Simulation summary

We ran r²SCAN on AlP (F-43m) with Cd on 6.25% of the Al sites (1.5×10²¹ cm⁻³) (periodic array of neutral dopants, at the undoped r2SCAN lattice, no spin-orbit coupling) (remark: not checked against measurements) and found that its Fermi level below the valence band edge (undoped host with as many holes in rigid bands) is 0.207 eV and its density of states at the Fermi level (undoped host with as many holes in rigid bands) is 1.1e+22 per eV per cm³.
We ran HSE06 on r²SCAN geometries on InGaZnO4 (R3m) with Ce on 11.1% of the Zn sites (1.4×10²¹ cm⁻³) (crystal with Ga and Zn in separate layers, periodic array of neutral dopants, at the undoped r2SCAN lattice, no spin-orbit coupling) (remark: not checked against measurements) and found that its calculated band gap of the undoped host is 2.995 eV.
We ran rev-vdW-DF2 on subsurface interstitial B under the Nb(110) surface (1.6 B atoms/nm², most stable site 2.15 to 4.3 Å deep) (remark: this method missed its lab check on pure metals) and found that its absorption energy (B taken from gaseous BH3 minus 3/2 H2, negative if exothermic) is -0.92 eV and its energy relative to B on the surface is -0.09 eV.
We ran HSE06 on La on Zr's site next to Sc on Hf's site in HfZrO4 [Pc] (polar orthorhombic phase, Hf and Zr in alternate (001) planes, charge -1, spin 1/2, about C1 symmetry, nucleus: O with 1 O at 2.09 Å, 1 Hf at 2.16 Å, 2 Zr at 2.18 to 2.23 Å and 1 Sc at 2.40 Å, 2.09 Å from the atom with the most spin) (remark: this charge is never the stable one) and found that its net p spin on the atom (in its PAW sphere) is 0.334 electrons.
When aqueous [Pd(C2H8N2)(OH)(H2O)]⁺ (square planar, singlet, ligand bound by 2 amine N; ligand, in any protonation state: ethylenediamine) is calculated with B3LYP-D4/C-PCM with no outer waters, the O-H bond length of the most positive H is 0.973 Å, the zero-point energy is 405.8 kJ/mol and the coordination number of Pd is 4.
When substitutional Y on an Hf site near the amorphous HfO2/amorphous InGaZn4O7 interface (0.7 Å deep in the a-HfO2 layer measured from interface 1, bonded to 5 O) is calculated with r²SCAN (remark: one site in one model; shallow levels aren't counted), the stable charge with the Fermi level at the VBM of amorphous InGaZn4O7 is 1 e and the stable charge with the Fermi level at the CBM of amorphous InGaZn4O7 is -1 e.
When the Mg–Ti complex (Mg_Zr–Ti_Zr) in monoclinic ZrO2 (lowest-energy structure taken separately for each charge) is calculated with r²SCAN (remark: not checked against measurements), the transition level above valence band (0/-2) is 0.55 eV, the pressure coefficient of the transition level's height above the valence band (0/-2) is 7 meV/GPa and the pressure coefficient of the transition level's depth below the conduction band (0/-2) is -6 meV/GPa.
When Se incorporated on the O sublattice (Se_O) in monoclinic HfO2 [P2_1/c, monoclinic] (charge +3, spin 1/2, on the O site with 3 Hf at a mean 2.08 Å, about C1 symmetry, nucleus: O with 4 Hf at 2.12 to 2.39 Å, 3.14 Å from the atom with the most spin) is calculated with r²SCAN on HSE06 geometries (remark: this charge is never the stable one; in a test radical the isotropic part was over 25% off the all-electron value), the isotropic ¹⁷O hyperfine coupling a is -8.38 MHz and the axial ¹⁷O hyperfine coupling b (A∥ = a + 2b) is -4.69 MHz.
When O on As's site next to interstitial H in zinc-blende GaAs [F-43m] (charge +2, Cs symmetry, local vibrational mode: the 2nd highest of 5, a bend or wag of H across its bond to O) is calculated with r²SCAN, the isotope shift of the harmonic wavenumber (D in place of the defect's H) is -272.2 cm-1, the harmonic H/D wavenumber ratio (D in place of the defect's H) is 1.379 and the isotope shift of the harmonic wavenumber (¹⁸O in place of ¹⁶O at the defect's O) is -2.3 cm-1.
When the band of the O-H stretch of weakly hydrogen-bonded OH bonded to Ga and W (one mode per cell) at the reacting site before the step O-WF5* + H2O → O-WF4(OH)* + HF (earlier: WF6 binds at O-H and loses F as HF) on amorphous InGaZnO4 with a surface OH density of 6.9 nm⁻² (slab model with a cell area of 1.2 nm²) is calculated with r²SCAN+rVV10 (remark: one small patch, and a learned potential made the glass), the mean length of the stretching bonds is 0.971 Å, the Cartesian force constant between the bond's two atoms (along the bond) is 45.3 eV/Å² and the hydrogen-bond length from H to O is 2.26 Å.
We ran HISS + one-dimensional multiphonon theory with HSE06 coupling on Zr on Si's site next to Zr on Si's site in alpha-quartz SiO2 [P3221] (net spin 0 μB at charge 0 and 1 μB at charge -1, in a metastable form at charge -1) (remark: the same atoms are lower as another defect; the pair isn't bound at some charges; one vibration describes it poorly; such values missed their lab check badly, and real capture can be far faster) and found that its direct multiphonon capture cross-section at 300 K (electron capture at charge 0) is 2.3e-15 cm².
We ran r²SCAN on S on N's site next to Si on B's site in BN [F-43m] (charge 0, atom: S with 3 B at 1.78 to 1.79 Å and 1 Si at 2.12 Å, part of the defect) and found that its Bader charge of S (ground state) is -1.43 e.